First-principles data

DFT (r2SCAN) predicts that W₃CeRb₂O₁₂ (space group R-3m) has a field gradient Vzz (W) of -23.5 ×10²¹ V/m² and a field gradient's asymmetry (W) of 0.40.
r²SCAN+rVV10 predicts that NpCl₃F (space group C2/m) has a field gradient Vzz (F) of 3.57 ×10²¹ V/m² and a field gradient's asymmetry (F) of 0.33.
DFT (r2SCAN) gives AlGa₂RuSc₃Ge₂ (space group Amm2) a field gradient Vzz (Ge) of -6.10 ×10²¹ V/m², a field gradient's asymmetry (Ge) of 0.53, a quadrupole coupling size (Ge) of 28.9 MHz and a highest NQR line (Ge) of 4.71 MHz.
DFT (r2SCAN) predicts that Pb₂TlPt₂PdCe₃ (space group Amm2) has a field gradient Vzz (Pb) of 16.8 ×10²¹ V/m² and a field gradient's asymmetry (Pb) of 0.10.
r²SCAN+rVV10 gives TlCs₃Sb₂ (space group Ibam) a field gradient Vzz (Tl) of 0.92 ×10²¹ V/m², a field gradient's asymmetry (Tl) of 0.04, a field gradient Vzz (Sb) of -32.8 ×10²¹ V/m², a field gradient's asymmetry (Sb) of 0.22, a quadrupole coupling size (Sb) of 431 MHz and a highest NQR line (Sb) of 128 MHz.
DFT (r2SCAN) predicts that Mn₂NbTi (space group P4/mmm) has a field gradient Vzz (Ti) of 0.02 ×10²¹ V/m², a field gradient Vzz (Nb) of -0.14 ×10²¹ V/m², a field gradient's asymmetry (Nb) of 0.00, a quadrupole coupling size (Nb) of 1.08 MHz, a highest NQR line (Nb) of 0.181 MHz and a field gradient Vzz (Mn) of -0.44 ×10²¹ V/m².
r²SCAN+rVV10 predicts that Ba₂GeSe₅ (space group P2₁/c) has a field gradient Vzz (Ge) of 5.50 ×10²¹ V/m², a field gradient's asymmetry (Ge) of 0.35, a quadrupole coupling size (Ge) of 26.1 MHz and a highest NQR line (Ge) of 4.31 MHz.
DFT (r2SCAN) gives ThPSe (space group P4/nmm) a field gradient Vzz (Se) of -4.76 ×10²¹ V/m² and a field gradient's asymmetry (Se) of 0.00.
DFT (r2SCAN) predicts that Al₂W₃Si₄ (space group C2) has a field gradient Vzz (Al) of -1.57 ×10²¹ V/m², a field gradient's asymmetry (Al) of 0.42, a quadrupole coupling size (Al) of 5.58 MHz and a highest NQR line (Al) of 1.62 MHz.
DFT (r2SCAN) gives BiZnNi (space group P2₁/m) a field gradient Vzz (Ni) of 3.48 ×10²¹ V/m², a field gradient's asymmetry (Ni) of 0.06, a quadrupole coupling size (Ni) of 13.6 MHz, a highest NQR line (Ni) of 6.82 MHz, a field gradient Vzz (Zn) of 10.2 ×10²¹ V/m² and a field gradient's asymmetry (Zn) of 0.05.
r²SCAN+rVV10 gives GaCa₂SrN (space group P4/mmm) a field gradient Vzz (N) of 0.60 ×10²¹ V/m², a field gradient's asymmetry (N) of 0.68, a quadrupole coupling size (N) of 0.296 MHz and a highest NQR line (N) of 0.272 MHz.
DFT (r2SCAN) predicts that Bi₃O₇As (space group R3m) has a field gradient Vzz (Bi) of 58.9 ×10²¹ V/m², a field gradient's asymmetry (Bi) of 1, a quadrupole coupling size (Bi) of 601 MHz, a highest NQR line (Bi) of 91.6 MHz, a field gradient Vzz (As) of -0.56 ×10²¹ V/m² and a field gradient's asymmetry (As) of 0.00.